DFT results

We ran r2SCAN on triclinic BiCuS in P1, triclinic and found that its bulk modulus is 37 GPa.

We ran r2SCAN on trigonal HfN$_3$Sc$_2$ in P$\bar{3}$m1, trigonal and found that its net magnetization is 0.00 μB/atom.